Simulation summary

TiTaW2Mo4 (space group R-3m), Nb_Ti, 25% Nb
functional: PBEsol
density of states within about 0.4 eV of the Fermi level: 0.586 states/eV per atom

Na2AgPbCl6 (space group R3), neutral V_Cl (site 2 of 2), 30-atom cell
functional: r²SCAN
density of states within about 0.4 eV of the Fermi level: 0.261 states/eV per atom

LaNi6Si4 (space group P-6m2)
functional: HSE06
density of states within about 0.4 eV of the Fermi level: 0.427 states/eV per atom

D022 TaPd3 (space group I4/mmm), Mg substituting for Pd (site 1 of 2), 1 in 27
functional: r2SCAN+SOC
density of states within about 0.4 eV of the Fermi level: 0.385 states/eV per atom

RbKMoCl4Br2 (space group C2)
functional: PBEsol
density of states within about 0.4 eV of the Fermi level: 0.403 states/eV per atom
spin polarisation near the Fermi level: 99.36 %
largest spin moment on one atom: 1.425 μB

NbMoPt14 (space group P4/mmm), neutral N_i, 32-atom cell
functional: HSEsol
density of states within about 0.4 eV of the Fermi level: 0.558 states/eV per atom

La4PtSeS2 (space group P2/m), I_Se, 1 in 4
functional: PBEsol
density of states within about 0.4 eV of the Fermi level: 0.638 states/eV per atom

Hf2MoFe3 (space group R-3m)
functional: optPBE-vdW
remark: not the ground state
density of states within about 0.4 eV of the Fermi level: 1.138 states/eV per atom
spin polarisation near the Fermi level: -8.14 %
largest spin moment on one atom: 1.500 μB

W3Mo3RuIr (space group R3), neutral V_W, 32-atom cell
functional: HISS
density of states within about 0.4 eV of the Fermi level: 0.693 states/eV per atom

Mg2TaPt3 (space group P4/mmm), Cd_Mg, 1 in 8
functional: HSE06
density of states within about 0.4 eV of the Fermi level: 0.343 states/eV per atom

BaCrNiAs2 (space group I-4m2)
functional: PBEsol
density of states within about 0.4 eV of the Fermi level: 0.586 states/eV per atom
spin polarisation near the Fermi level: 29.87 %
largest spin moment on one atom: 2.064 μB

TaSi2C3 (space group Cm)
functional: LDA
density of states within about 0.4 eV of the Fermi level: 0.278 states/eV per atom

TaReSi (space group P31m), Ti_Ta, 1 in 9
functional: r2SCAN+SOC
density of states within about 0.4 eV of the Fermi level: 0.523 states/eV per atom

Ir2Ga (space group P2/m), neutral V_Ga, 24-atom cell
functional: HSE06
density of states within about 0.4 eV of the Fermi level: 0.464 states/eV per atom

Hf2Fe2Zn (space group P4/mbm), Cu_Fe, 1 in 12
functional: HSE06
density of states within about 0.4 eV of the Fermi level: 0.516 states/eV per atom
spin polarisation near the Fermi level: 5.57 %
net spin moment of the cell: 18.45 μB
largest spin moment on one atom: 2.473 μB

La2AgAl7 (space group P-4m2), Ge_Al (site 2 of 5), 1 in 28
functional: r²SCAN
density of states within about 0.4 eV of the Fermi level: 0.347 states/eV per atom

Ti3Nb3Ge4 (space group Amm2)
functional: r²SCAN
density of states within about 0.4 eV of the Fermi level: 0.410 states/eV per atom

Si3C2Ge (space group Pmn21), neutral C interstitial, 24-atom cell
functional: HSE06
density of states within about 0.4 eV of the Fermi level: 0.099 states/eV per atom

TiNb5 (space group C2/m)
functional: HSE06
density of states within about 0.4 eV of the Fermi level: 1.139 states/eV per atom

Nb4Mo3Ru7 (space group P2/m)
functional: PBEsol
density of states within about 0.4 eV of the Fermi level: 0.710 states/eV per atom

Nb2AlSb3 (space group P-4m2), Bi_Sb (8-fold site), 1 in 24
functional: AM05
density of states within about 0.4 eV of the Fermi level: 0.304 states/eV per atom

orthorhombic yttrium nickelate, Pd_Y, 1 in 8
functional: r2SCAN+rVV10
remark: doubtful: the cells may differ in a second way, such as a distortion that only some of them made, so their differences needn't come from the stated change
density of states within about 0.4 eV of the Fermi level: 0.103 states/eV per atom
spin polarisation near the Fermi level: 84.15 %
largest spin moment on one atom: 1.378 μB

Zr7C2N5 (space group P-1), neutral V_Zr (next to 3 C and 3 N), 28-atom cell
functional: LDA
density of states within about 0.4 eV of the Fermi level: 0.228 states/eV per atom

Zr5TaC2N4 (space group P-6m2), neutral V_N (6-fold site), 48-atom cell
functional: r²SCAN
density of states within about 0.4 eV of the Fermi level: 0.256 states/eV per atom

Pd2P (space group Fm-3m), Pt_Pd, 1 in 16
functional: r2SCAN+SOC
density of states within about 0.4 eV of the Fermi level: 0.631 states/eV per atom

BaAu2Ga2 (space group I4/mmm)
functional: LDA
density of states within about 0.4 eV of the Fermi level: 0.523 states/eV per atom

Ti4NbAl5 (space group Cm)
functional: PBEsol
density of states within about 0.4 eV of the Fermi level: 0.774 states/eV per atom

Ir4Ga3Al (space group P4/mmm), neutral Al_Ga (site 2 of 2), 32-atom cell
functional: r2SCAN+SOC
density of states within about 0.4 eV of the Fermi level: 0.297 states/eV per atom

V5Ni (space group C2/m)
functional: r²SCAN
density of states within about 0.4 eV of the Fermi level: 1.149 states/eV per atom

Sr2FeMoO6 (SFMO) (space group I4/m), Nb_Mo, 1 in 4
functional: HSE06
density of states within about 0.4 eV of the Fermi level: 0.113 states/eV per atom
spin polarisation near the Fermi level: -99.96 %
net spin moment of the cell: 17 μB
largest spin moment on one atom: 4.063 μB

LaY4Se5 (space group R-3m), neutral V_Se (site 3 of 3), 30-atom cell
functional: r2SCAN+SOC
density of states within about 0.4 eV of the Fermi level: 0.515 states/eV per atom

Ti4GaC3 MAX phase, N_C (site 2 of 2), 5.56% N
functional: HSE06
density of states within about 0.4 eV of the Fermi level: 0.197 states/eV per atom